Calculated properties

HISS run on tetragonal Co1 Ga5 Sc1 [P4/mmm, tetragonal] finished: calculated band gap = 0.0 eV